First-principles data

We ran rev-vdW-DF2 on NO2 in P-1 and found that its formation energy per atom is -0.22 eV per atom.

We ran r²SCAN on monoclinic Mn3Pd2Zn intermetallic in No. 12 and found that its formation energy per atom is -0.36 eV per atom.

When triclinic tin molybdenum selenide (SnMoSe5) in No. 1 is calculated with r2SCAN+rVV10, the formation energy per atom is -0.48 eV per atom.

When rhombohedral magnesium indium ruthenium oxide (Mg2InRuO6) in No. 146 is calculated with r²SCAN, the formation energy per atom is -2.02 eV per atom.

We ran r²SCAN on orthorhombic terbium titanium tantalum nitride (TbTiTaN4) in No. 36 and found that its formation energy per atom is -1.64 eV per atom.

We ran r²SCAN on rhombohedral nickel scandium oxide (Ni3ScO6) in No. 148 and found that its formation energy per atom is -1.66 eV per atom.

We ran r²SCAN on Zn2HfGeO6 in C2/m and found that its formation energy per atom is -2.34 eV per atom.

We ran r²SCAN on monoclinic Cu5Si2S in No. 12 and found that its formation energy per atom is -0.14 eV per atom.

We ran vdW-DF3-opt2 on monoclinic Ge2Sb2Te2Se3 in No. 12 and found that its formation energy per atom is -0.17 eV per atom.

We ran r2SCAN+rVV10 on Ti2SnO5 in P-1 and found that its formation energy per atom is -2.86 eV per atom.

We ran r2SCAN+rVV10 on orthorhombic lanthanum iron telluride (La2FeTe4) in No. 71 and found that its formation energy per atom is -1.36 eV per atom.

When VRu8Si7 in Pm-3m is calculated with r²SCAN, the formation energy per atom is -0.63 eV per atom.

When Ce2Co3AlH6 in R-3m (no spin) is calculated with r²SCAN, the formation energy per atom is -0.28 eV per atom.

When ScFeAs2 in P3m1 is calculated with r²SCAN, the formation energy per atom is -0.54 eV per atom.

When CoAlCrBSe6 in C2/m is calculated with r2SCAN+rVV10, the formation energy per atom is -0.53 eV per atom.

We ran r2SCAN+rVV10 on tetragonal nickel gallium telluride (NiGaTe2) in No. 139 and found that its formation energy per atom is -0.11 eV per atom.

We ran r2SCAN+rVV10 on NiCoMoS4 in I-42d and found that its formation energy per atom is -0.66 eV per atom.

We ran r2SCAN+rVV10 on triclinic silver zinc cobalt sulfide (Ag2ZnCoS3) in No. 1 and found that its formation energy per atom is -0.39 eV per atom.

When tetragonal lithium oxide (Li7O3) in No. 129 is calculated with r²SCAN, the formation energy per atom is -1.76 eV per atom.

We ran r²SCAN on orthorhombic ordered Sr0.5Ca0.5RuOsAs2 in No. 21 and found that its formation energy per atom is -0.56 eV per atom.

We ran r²SCAN on trigonal GaZnMn6Nb2Zr2 in No. 164 and found that its formation energy per atom is -0.18 eV per atom.

When orthorhombic molybdenum carbide (Mo4C3) in No. 31 (spin-paired calculation) is calculated with r²SCAN, the formation energy per atom is -0.11 eV per atom.

We ran r²SCAN on monoclinic Ba2AgP2O8 in No. 12 and found that its formation energy per atom is -2.59 eV per atom.

When Ba2O in P3m1 is calculated with r²SCAN, the formation energy per atom is -1.70 eV per atom.